Formula; Symmetry; Case; Functional; Remark; Substitution energy [eV]
wolframite-type MgWO4; P2/c; Sc substituting for W, 1 in 4; HSE06; doubtful: it includes the strain energy of another functional's geometry; 3.74
VBiZn2O6; P-1; As replacing O (site 1 of 6), 1 in every 24 substituted; r2SCAN+D3(BJ)-ATM; -; 6.23
Al3Ru2; I4/mmm; Ga replacing Ru, 1 in every 18 substituted; PBEsol; doubtful; 1.35
AgBiSBr2; Cmcm; P substituting for S, 1 in 6; vdW-DF-cx; doubtful: it includes the strain energy of another functional's geometry; 1.51
LaInOSe2; Aem2; Y substituting for La, 1 in 8; PET-OMat-S+D3(BJ) (machine-learned potential); -; 0.25
ZrGe2N4; R3m; Fe replacing Ge (3-fold site), 1 in every 8 substituted; TPSS; doubtful: it includes the strain energy of another functional's geometry; 1.46
Al5In2As7; Cm; Si replacing Al (site 2 of 5), 1 in every 15 substituted; r2SCAN+rVV10; doubtful; 2.08
Ta2O5; Cmmm; As replacing Ta, 1 in every 12 substituted; PBEsol; -; 6.65